## K$_2$MgC$_2$O$_6$ (R$\bar{3}$m, No. 166), neutral C-site vacancy, vs. pure elements, 33 atoms/cell
DFT-HSE06 results
remark: doubtful: it includes the strain energy of another functional's geometry
energy of formation: 10.7 eV

## TbFe4Al8 (I4/mmm), neutral H interstitial, 26-atom cell, from the pure elements
DFT-PBEsol results
energy of formation: -0.3 eV

## Sc$_4$P$_3$Te (P6$_3$/mmc, No. 194), neutral Sc-site vacancy (3-fold site), vs. pure elements, 48 atoms/cell
DFT-HSE06 results
remark: doubtful: it includes the strain energy of another functional's geometry
energy of formation: 3.7 eV

## Cs$_2$AuBr$_7$ (I4/mmm, No. 139), neutral Br-site vacancy (next to 1 Br), vs. pure elements, 30 atoms/cell
DFT-PBEsol results
energy of formation: 1.4 eV

## Ca2MgAg3Al4 (P-4m2), neutral Ag vacancy (5-fold site), 30-atom cell, from the pure elements
DFT-PBEsol results
energy of formation: 1.4 eV

## MgCd$_2$Zn$_3$Te$_6$ (Pmm2, No. 25), neutral Zn-site vacancy (site 2 of 3), vs. pure elements, 24 atoms/cell
AM05 results
remark: doubtful: it includes the strain energy of another functional's geometry
energy of formation: 2.4 eV

## MgZn$_2$Se$_2$Te (P3m1, No. 156), neutral Se-site vacancy (site 2 of 4), vs. pure elements, 48 atoms/cell
DFT-r2SCAN results
energy of formation: 4.0 eV

## Zr$_{10}$Ga$_3$Sb$_3$ (P$\bar{6}$2m, No. 189), neutral Zr-site vacancy (8-fold site), vs. pure elements, 32 atoms/cell
DFT (LDA) results
remark: doubtful: it includes the strain energy of another functional's geometry
energy of formation: 2.7 eV

## boric oxide-I, neutral O-site vacancy (site 2 of 2), supercell of 45 atoms, under boron-rich conditions
DFT-r2SCAN results
energy of formation: 1.8 eV

## Mg$_2$Zn$_2$STe$_3$ (Pm, No. 6), neutral Zn-site vacancy (site 2 of 2), vs. pure elements, 32 atoms/cell
DFT-r2SCAN results
energy of formation: 3.1 eV

## ScTiPd2 (P4/mmm), neutral Pd vacancy, 32-atom cell, from the pure elements
BEEF-vdW results
remark: doubtful: it includes the strain energy of another functional's geometry
energy of formation: 2.0 eV

## Hf$_2$Ni$_9$Sn (P4/mmm, No. 123), neutral Ni-site vacancy (site 1 of 4), vs. pure elements, 48 atoms/cell
BEEF-vdW results
remark: doubtful: it includes the strain energy of another functional's geometry
energy of formation: 0.9 eV

## Sc$_4$Pd$_2$Al (R$\bar{3}$m, No. 166), neutral Pd-site vacancy, vs. pure elements, 28 atoms/cell
DFT-PBEsol results
energy of formation: 2.6 eV

## MgRuIrSn (F$\bar{4}$3m, No. 216), neutral Ru-site vacancy, vs. pure elements, 32 atoms/cell
PET-OMat-S (machine-learned potential) results
energy of formation: 0.0 eV

## BaFeS$_2$O$_8$ (P$\bar{3}$, No. 147), neutral O-site vacancy (4-fold site), vs. pure elements, 36 atoms/cell
r²SCAN+rVV10 results
remark: doubtful: it includes the strain energy of another functional's geometry
energy of formation: 3.0 eV

## ZrNi$_3$Ge$_2$ (P6$_3$/mmc, No. 194), neutral Zr on the Ni site (7-fold site), vs. pure elements, 36 atoms/cell
MACE-MPA-0 (machine-learned potential) results
energy of formation: 1.7 eV

## Pb$_4$Cd$_2$Se$_5$Te (P$\bar{3}$m1, No. 164), neutral Pb-site vacancy (site 2 of 2), vs. pure elements, 36 atoms/cell
DFT (LDA) results
remark: doubtful: it includes the strain energy of another functional's geometry
energy of formation: 2.1 eV

## In$_3$GaAl$_2$As$_6$ (Cm, No. 8), neutral As-site vacancy (next to 2 Ga and 2 In), vs. pure elements, 36 atoms/cell
DFT-r2SCAN results
energy of formation: 3.1 eV

## Hf$_5$TaC$_4$N$_2$ (P$\bar{3}$m1, No. 164), neutral Hf-site vacancy (site 3 of 3), vs. pure elements, 36 atoms/cell
DFT-r2SCAN results
energy of formation: 5.0 eV

## La$_2$Cu$_4$Zn$_3$Ga (P$\bar{4}$m2, No. 115), neutral Zn-site vacancy (4-fold site), vs. pure elements, 30 atoms/cell
DFT-PBEsol results
energy of formation: 1.1 eV

## Zn$_4$SSe$_3$ (P$\bar{4}$3m, No. 215), neutral Zn-site vacancy, vs. pure elements, 32 atoms/cell
MACE-MPA-0+D3(BJ) (machine-learned potential) results
energy of formation: 2.6 eV

## InGa$_3$Se$_3$S, neutral Se-site vacancy (next to 3 Ga) in a sheet, vs. pure elements, 48 atoms/cell
PET-OMAD-S (machine-learned potential) results
energy of formation: 2.7 eV

## tetragonal yttrium oxide chloride, neutral Y-site vacancy, vs. pure elements, 24 atoms/cell
DFT-r2SCAN results
energy of formation: 14.1 eV

## HfPd$_2$Si$_2$ (I4/mmm, No. 139), neutral Hf-site vacancy, vs. pure elements, 25 atoms/cell
MS1 results
remark: doubtful: it includes the strain energy of another functional's geometry
energy of formation: 2.8 eV